According to rev-vdW-DF2//r2SCAN+rVV10, the reaction N-SiH(NMe2)2* + N2H4 → N-SiH(NMe2)(NHNH2)* + HNMe2 (co-reactant's ligand exchange; following N-H* + SiH(NMe2)3 → N-SiH(NMe2)2* + HNMe2; the grafted Si is bonded to one NH of the surface) on β-Si$_{3}$N$_{4}$ (0001) surface with NH$_{2}$ and NH densities of 6.0 and 6.0 nm⁻², respectively (surface supercell of 1.50 nm²) (remark: not checked against measurements) has an energy of adsorption before reaction, with negative values for bound states of -0.46 eV, a ΔE$_{rxn}$ from the separated reactants to the separated products of 0.14 eV, a ΔE$_{rxn}$ from the separated reactants to the separated products, at the most favourable site found of -0.03 eV, a ΔE$_{rxn}$ from the separated reactants to the adsorbed products, prior to desorption of -0.19 eV and an E$_{des}$ of the gaseous product of 0.33 eV.
According to DFT (r2SCAN), an In atom (bonded to 5 O; to 6 O without the defect; 3.57 Å from the defect) at interstitial H (charge -1; as a hydroxyl; nearest metals Ga at 2.4 Å, Zn at 2.5 Å, Ga at 2.6 Å, Zn at 2.6 Å and Zn at 3.0 Å) in low-density non-crystalline InGaZnO$_{4}$ (mass density 5.24 g/cm³) (remark: such values missed their lab check, which had only other elements; a learned potential made the glass; metals trap two of the electrons, and in HSE06 such forms are almost never as stable as charge +1; includes a lasting rearrangement of the glass) has a C_Q (e²qQ/h) of ¹¹⁵In of -244 MHz and an asymmetry η$_{Q}$ of the quadrupole coupling tensor of 0.89.
At the DD-RSH-CAM level, Cr$_\text{Si}$ in zinc-blende Ge$_{0.5}$Si$_{0.5}$ (remark: this charge state isn't settled) shows a shortest Cr–Ge bond length, q = +1 of 2.52 Å, a distance of the Cr atom from the lattice site, charge +1 of 0.34 Å, a shortest Cr–Ge bond length, q = 0 of 2.49 Å, a distance of the Cr atom from the lattice site, charge 0 of 0.17 Å, a shortest Cr–Ge bond length, q = -1 of 2.45 Å and a distance of the Cr atom from the lattice site, charge -1 of 0.05 Å.
At the scalar-relativistic PBE0 level, an isolated neutral Li–K atom pair (lowest-lying state found, central collision (b = 0), energy in the centre-of-mass frame) (remark: not checked against measurements) shows an apsis of the collision at 1 eV of 2.050 Å, an apsis of the collision at 3 eV of 1.648 Å, an apsis of the collision at 10 eV of 1.262 Å, an apsis of the collision at 30 eV of 0.965 Å, an apsis of the collision at 100 eV of 0.639 Å and an apsis of the collision at 300 eV of 0.4176 Å.
At the rev-vdW-DF2//r2SCAN+rVV10 level, the reaction Ru(PhEt)(Et-chd) → Ru(PhEt)* + Et-chd* (Ru(PhEt)(Et-chd) = (1-ethyl-1,4-cyclohexadiene)(ethylbenzene)ruthenium) at a full inhibitor layer of bis(dimethylamino)dimethylsilane (bound by SiMe2(NMe2)2 → SiC4H12N* + C2H6N*; 1.1 per nm²), less one molecule per cell, on clean TiN(100) (supercell area of 1.78 nm²) (remark: not checked against measurements; from a constrained structure, not a true saddle; its electronic state is in doubt) shows a ΔE‡ relative to the separated reactants of -0.25 eV, an E$_{a}$ from the adsorbed state of 0.73 eV and a ΔE‡ shift of the TS level by the inhibitor (inhibited − uninhibited, best site on each) of -0.64 eV.
According to rev-vdW-DF2, Ni grown pseudomorphically on Rh(110) (remark: the same calculation in r2SCAN+rVV10 missed its lab check on wetting; two layers have merged into one denser, buckled layer) has a formation energy per atom of monolayer 3 relative to the unstrained bulk metal of 0.03 eV.
At the DLPNO-CCSD(T)/CBS//B3LYP-D4 plus ωB97M-V/SMD solvation level, the Si-N cleavage reaction in the SiN_x wet etch by aqueous NH$_{3}$ (model cluster SiF$_{3}$-NHSiH$_{3}$) (with 3 extra explicit water molecules and 1 M etchant, via an associative route) (remark: this method missed its lab check; ωB97M-V's Si-N barriers are far below those from measured etch rates) shows a ΔG‡(25 °C, largest rise from reactants or any earlier minimum) of 51.2 kJ mol⁻¹ and a per-bond log10 TST rate (rate in s⁻¹) for 1 M etchant at T = 25 °C of 3.8.
According to r2SCAN+rVV10, a full inhibitor layer of pentanenitrile (bound by BuCN → C5H8N* + ½ H2) on Cu(111) (clean surface) (1.48 nm² slab cell, inhibitor loading 6.1 molecules/nm²) (remark: this method missed its lab check on layers' densities and losses; the full layer is unfavourable at 200 °C and 100 Pa; this layer may not form) has an average ΔE of reaction per molecule of 0.01 eV and a reaction energy of putting back the most weakly held molecule of -0.18 eV.
At the harmonic transition-state theory on rev-vdW-DF2 level, the elementary step *MoO$_{2}$Br$_{2}$ + *SiH$_{3}$ → *MoO$_{2}$Br + *SiH$_{3}$Br on the Mo(111) surface (remark: this method missed its lab check on barriers; only an estimate, as no saddle converged) shows a log10(k$_{f}$/s⁻¹) at 200 °C, per site at unit coverages of -9.1, a log10(k$_{f}$/s⁻¹) at 300 °C, per site at unit coverages of -5.0, a log10(k$_{f}$/s⁻¹) at 400 °C, per site at unit coverages of -2.1 and a log10 of the reverse reaction rate per site in s⁻¹ at unit coverages and 300 °C of 7.7.
At the DFT (r2SCAN) level, interstitial Li in monoclinic HfO2 (P21/c) (remark: a lower state may be missing) shows a no. of unpaired electrons for defect charge +1 of 0.0 and a no. of unpaired electrons for defect charge 0 of 1.
At the DFT (PBEsol) level, wurtzite AlN alloyed with Y at 8.33% of cation sites, where Y-containing and Y-free basal cation planes alternate (monodomain state, Al$_{44}$Y$_{4}$N$_{48}$ cell at its equilibrium lattice parameters) (remark: not checked against measurements) shows a stiffness coefficient C11 of 334 GPa, a stiffness coefficient C12 of 137 GPa, a stiffness coefficient C13 of 112 GPa, a stiffness coefficient C33 of 313 GPa and a stiffness coefficient C44 of 98 GPa.
According to DFT (r2SCAN), a Ga atom (bonded to 5 O at 1.80 to 2.20 Å) in a-In–Ga–Zn–O with cation ratio In:Ga:Zn = 2:1:2 (sample 2, generated by quenching, no defect introduced) (remark: such values missed their lab check; a learned potential made the glass; the sign means little, as η is near 1) has a ⁷¹Ga C_Q of 27.1 MHz and an asymmetry η$_{Q}$ of the quadrupole coupling tensor of 0.98.